Computed values

Task: estimate the r2SCAN result for MgCoB4(211) (Pbam, orthorhombic) (non-spin-polarized).
Answer: work function φ 4.5 eV

Q: What does r2SCAN give for Nb6IrSi(312) (Pm-3, cubic)?
A: The work function φ is 3.8 eV.

Task: estimate the r2SCAN+rVV10 result for ZnGaAl2(101) (P4/mmm, tetragonal).
Answer: work function φ 4.2 eV

Q: What does r2SCAN give for RbAg2Au3(041) (Cmmm, orthorhombic)?
A: The work function φ is 3.5 eV.